DFT results

| compound | space group | system | method | remark | result |
|---|---|---|---|---|---|
| H-type La2Si2O7 | P-1 | N on O's site, site 2i at 0.3 0.9 0.98 | HSE06 | - | zero-phonon line for electron capture in charge state 0 4.73 eV; reorganisation energy λ for electron capture by a centre of charge 0 1.40 eV; mean energy of the phonons coupled to electron capture by a center of charge 0 75 meV; lower bound on the HR factor for electron capture at charge 0 18.6; classical nonradiative multiphonon (NMP) barrier for electron capture in charge state 0 1.97 eV; PL peak position for radiative electron capture by the 0 charge state 3.32 eV |
| Ru$_2$O$_5$ | C2/c, no. 15 | (0 0 1) slab, O-terminated, with O and Ru beneath | r²SCAN | - | atom-projected moment m of the Ru atoms closest to the surface 0.30 μB |
| LiTlO | Pmmn, no. 59 | - | r2SCAN+rVV10 | - | computed band gap E$_g$ 0.90 eV |
| α-Li$_3$BO$_3$ | - | substitutional Ge on the B site (GeB) | HSE06 | further charges may be stable | (1+/1−) defect level above the top of the valence band 4.05 eV; (1+/1−) defect level below the bottom of the conduction band 3.22 eV |
| Zr$_4$Pt$_2$N | Fd$\bar{3}$m, no. 227 | neutral N vacancy defect (VN), N-rich | r²SCAN | - | E$_{form}$ 4.42 eV |
| half-Heusler YPdSb | F$\bar{4}$3m, no. 216 | substitutional Se on the Sb site (SeSb) | r2SCAN with HSE06 band edges | - | (1+/0) defect level above the top of the valence band 0.41 eV; (1+/0) defect level below the bottom of the conduction band 0.03 eV |
| Mg$_2$Co$_2$AgZn$_5$ | P4/mbm, no. 127 | neutral Zn vacancy defect (VZn), site 2c at 0 0.5 0.5, Zn-rich | r²SCAN | ends as Co on Zn's site beside a vacancy of Co | E$_{form}$ -0.13 eV |
| double perovskite La$_2$MgTiO$_6$ | - | substitutional Al on the Mg site (AlMg), in the growth that favours it most | r2SCAN with HSE06 band edges | further charges may be stable | charge-state +1 formation energy (E$_F$ at the VB maximum) -3.87 eV; charge-state 0 formation energy (E$_F$ at the VB maximum) 0.52 eV |
| RbAuUSe3 | Cmcm | (011) surface, ending in Au over Se | r2SCAN+rVV10 | - | out-of-plane displacement of outer gold atoms (positive away from the slab centre) -0.46 angstrom |
| BaLa2ZnO5 | I4/mcm | N on O's site, site 16l at 0.15 0.65 0.37, in the growth that favours it most | r2SCAN with HSE06 band edges | - | formation energy for E$_F$ in the middle of the band gap 1.97 eV |
| HfZrO$_4$ | Pc, no. 7 | complex of substitutional F on the O site and a Zr vacancy defect (FO–VZr), an ordered alloy | PBE0 | F_O–v_Zr can rearrange into a lower defect | (1−/3−) defect level above the top of the valence band 2.09 eV |
| G-phase MnAl$_{12}$ | - | dilute Ga solute | r²SCAN | it replaces Al; with a chemical potential of 0.0 eV for the replaced atom | solution energy E$_{sol}$ (elemental solute reference) 0.07 eV |